| Compound | Space group | Functional | DOS at the Fermi level [per eV per atom] |
|---|---|---|---|
| orthorhombic SrNiAl₄ | Cmcm | r²SCAN | 0.31 |
| tetragonal Sr₃Ca₄Mg | P4/mmm | r²SCAN | 1.13 |
| CaNiCuAl | R3m | r²SCAN | 0.52 |
| tetragonal YV₂Si₂ | I4/mmm | r²SCAN | 0.38 |
| CdPd3O4 | Pm-3n | r²SCAN | 0.14 |
| monoclinic Ni₂RhSi₂ | C2/m | r²SCAN | 0.39 |
| hexagonal Zr₃Mn₃Ge₂Si | P-62m | r²SCAN | 0.40 |
| rhombohedral CaCo₂Si | R-3m | r²SCAN | 0.30 |
| NaSi17 | Fd-3m | r²SCAN | 0.13 |
| orthorhombic Mn₅Al₂B₂ | Cmce | r²SCAN | 0.38 |
| monoclinic ZrAu₂Zn₆ | C2/m | r²SCAN | 0.30 |
| trigonal Ba₃TiNb₂O₉ | P-3m1 | r²SCAN+U | 0.22 |
| Pd4CuSb | C2/m | r²SCAN | 0.38 |
| tetragonal SrFeGe₃ | I4mm | r²SCAN | 0.34 |
| rhombohedral Er₂Zn₁₇ | R-3m | r²SCAN | 0.21 |
| Co2AgZn9 | P4/mmm | r²SCAN | 0.27 |
| monoclinic Cu₅Ge₂S₇ | C2 | r²SCAN | 0.40 |
| hexagonal CaMgPd | P-62m | r²SCAN | 0.35 |
| tetragonal Mg₂Rh₂Ge | P4/mbm | r²SCAN | 0.48 |
| trigonal PdGeIrO₆ | P-31c | r²SCAN | 0.29 |
| orthorhombic Sc₅Au₂ | Ibam | r²SCAN | 0.45 |
| orthorhombic Ta₁₄WRu | Cmmm | r²SCAN | 0.93 |
| orthorhombic Ca₄RhCu₃ | Pmm2 | r²SCAN | 0.52 |
| orthorhombic Sc₃Cu₂Ga₃ | Cmcm | r²SCAN | 0.46 |
| monoclinic Sr₂Pd₂Sn₃ | C2/m | r²SCAN | 0.48 |
| tetragonal BaAg₂Ga₂ | P4/nmm | r²SCAN | 0.62 |
| tetragonal ordered TiFeCoIn₀.₅Ga₀.₅ | P-4m2 | r²SCAN | 0.43 |
| orthorhombic BaAg₅Ga₇ | Imm2 | r²SCAN | 0.25 |
| tetragonal La₅Mg₂In | I4/mmm | r²SCAN | 1.20 |
| UNiZn | P-62m | r²SCAN | 0.63 |
| orthorhombic Zr₂Mn₃Fe | Ama2 | r²SCAN | 0.88 |
| Zr4In5Ga2 | P2/m | r²SCAN | 0.48 |